DFT results

Crystal & Space group & Functional & Polycrystalline shear modulus in the Voigt-Reuss-Hill approximation [GPa] & Modulus of elasticity (Hill average) [GPa] & c$_{11}$ [GPa] & c$_{12}$ [GPa] & c$_{13}$ [GPa] & c$_{33}$ [GPa] \\
\hline
Hg$_2$Be$_4$Se$_3$Te$_3$ & P3m1, #156 & PBEsol & 25.97 & 67.59 & 86.78 & 35.32 & 37.00 & 125.8 \\
RbBrCl2 & R-3m & PET-OMAD-S (machine-learned potential) & 4.98 & 13.11 & 19.67 & 10.43 & 5.13 & 26.57 \\